At the r²SCAN+rVV10 level, a delafossite PtCoO₂(112̄0)/rhombohedral CuAlO₂(112̄0) stack, fit 2 (remark: this method failed a lab check: work of separation) shows an ideal work of separation (W_sep) of 3.91 J/m2.
At the r²SCAN+rVV10 level, P6/mmm BaAg5(0001) on P-421m AgYTe2(001) (remark: this method failed a lab check: work of separation) shows an ideal work of separation (W_sep) of 0.922 J/m2.
At the r²SCAN+rVV10 level, a fcc Pt(100)/tetragonal BaTiO₃(100) stack (remark: this method failed a lab check: work of separation) shows an ideal work of separation (W_sep) of 2.09 J/m2.
According to r²SCAN+rVV10, Im-3m Mo(110) on Cmcm ScSi(111) has an ideal work of separation (W_sep) of 4.22 J/m2, a shortest nearest-neighbor distance across the interface of 2.53 Å and a work function of the film minus that of the substrate of 0.616 eV.
According to r²SCAN+rVV10, Cmcm YGe3(010) on Fm-3m BaS(100) (remark: this method failed a lab check: work of separation) has an ideal work of separation (W_sep) of 0.700 J/m2.
According to r²SCAN+rVV10, Fm-3m SrF2(110) on P21/m TiS3(001), fit 2 has an ideal work of separation (W_sep) of 0.280 J/m2, a shortest nearest-neighbor distance across the interface of 3.10 Å and an interface dipole potential step ΔV of -0.194 eV.
According to r²SCAN+rVV10, Pm-3m YB6(111) on Immm V3B4(001) has an ideal work of separation (W_sep) of 3.49 J/m2, a shortest nearest-neighbor distance across the interface of 1.68 Å and a work function of the film minus that of the substrate of -0.0197 eV.
According to r²SCAN+rVV10, a fcc Rh(110)/cubic TiIr₃(110) stack, fit 3 has an ideal work of separation (W_sep) of 6.46 J/m2, a shortest nearest-neighbor distance across the interface of 2.66 Å and a work function of the film minus that of the substrate of -0.225 eV.